Simulation summary

Compound & Case & Functional & Remark & ΔE$_r$ (each adsorbed species calculated separately) [eV] \\
\hline
CH$_2$CH$_2$OH* dissociation to CH$_2$CHOH* + H* at the (0001) surface of ruthenium & - & RPBE//rev-vdW-DF2 & not checked against measurements & -0.23 \\
reaction MoO(acac)2* → MoO(acac)* + acac* on Mo(321) & acac: acetylacetonate & optB88-vdW//rev-vdW-DF2 & this method puts whole depositions too far uphill & -1.39 \\